Calculations on bromine in Cmce (at 2 GPa) with HSE06+D3 yield a maximum first-shell bond length around bromine of 2.308 Å and a relative volume variation of -17.34 %.
Calculations on PdSBr in C2/m (-1.5% biaxial strain in the (001) plane) with r2SCAN+rVV10 yield a maximum first-shell bond length around bromine of 2.502 Å and a lattice strain perpendicular to the (001) planes of 1.527 %.
With HSE06+D3, we obtain for C11H8BrN3O in P-1 (at 1 GPa) a maximum first-shell bond length around bromine of 1.882 Å and a relative volume variation of -7.171 %.
With rVV10, we obtain for UO2Br in Cmcm a maximum first-shell bond length around bromine of 3.062 Å.